Q: What does PBEsol ΔSCF on r²SCAN geometries give for a Pt atom (bonded to 12 Pt at 2.74 to 2.83 Å; 4.6 Å into the electrode from the electrode's outer plane) in a stack of amorphous ZrO2 between Pt(111) electrodes (remark: atoms' shifts narrowly missed their lab check; one small model of the interface)?
A: The Pt 4f core-level shift relative to the mean binding energy inside the electrode is 0.01 eV, the initial-state contribution to the Pt 4f core-level shift relative to the mean line inside the electrode is 0.01 eV and the Pt 4f ΔBE (screening contribution, vs. electrode-interior average) is 0.00 eV.

Q: What does r²SCAN ΔSCF give for a Pt atom (bonded to 1 O at 2.08 Å and 9 Pt at 2.72 to 2.98 Å; in the electrode's outer plane) in a stack of pair of Pt(111) electrodes separated by amorphous Al2O3 (remark: atoms' shifts narrowly missed their lab check; one small model of the interface)?
A: The Pt 4f core-level shift relative to the mean binding energy inside the electrode is 0.15 eV.

Q: What does LAK ΔSCF on r²SCAN geometries give for a Pt atom (bonded to 1 Si at 2.29 Å and 9 Pt at 2.69 to 3.01 Å; 0.3 Å outside the electrode's outer plane) in a stack of pair of Pt(111) electrodes separated by amorphous SiO2 (remark: atoms' shifts narrowly missed their lab check; one small model of the interface; the stack has a lower, rebuilt form)?
A: The Pt 4f core-level shift relative to the mean binding energy inside the electrode is 0.36 eV.

Task: estimate the LAK ΔSCF on r²SCAN geometries result for a Pt atom (bonded to 9 Pt at 2.67 to 2.92 Å and 1 Hf at 3.44 Å; in the electrode's outer plane) in a stack of amorphous HfO2 between Pt(111) electrodes (remark: atoms' shifts narrowly missed their lab check; one small model of the interface; the stack has a lower, rebuilt form).
Answer: Pt 4f core-level shift relative to the mean binding energy inside the electrode -0.11 eV